DFT results

At the RPBE level, a (111)-oriented surface of Cu3Mg in #221 (remark: relaxed again to a volume 8% larger than its try's) shows a DFT (RPBE) adsorption energy for O* of 0.26 eV, a CO adsorption energy using the revised PBE functional of Hammer, Hansen and Nørskov of -0.50 eV and an O adsorption energy minus CO adsorption energy (RPBE) of 0.76 eV.

At the RPBE level, a (0001)-oriented surface of Pt3Ti in #194 shows a DFT (RPBE) adsorption energy for O* of 0.25 eV, a CO adsorption energy using the revised PBE functional of Hammer, Hansen and Nørskov of -1.23 eV and an O adsorption energy minus CO adsorption energy (RPBE) of 1.48 eV.

At the RPBE level, a (201)-oriented surface of Pd5Fe2 in #15 shows a DFT (RPBE) adsorption energy for O* of -0.05 eV.

According to RPBE, a (100)-oriented surface of In20Au4CuRh5LiNa in #8 has a DFT (RPBE) adsorption energy for O* of 0.12 eV, a CO adsorption energy using the revised PBE functional of Hammer, Hansen and Nørskov of -1.22 eV and an O adsorption energy minus CO adsorption energy (RPBE) of 1.34 eV.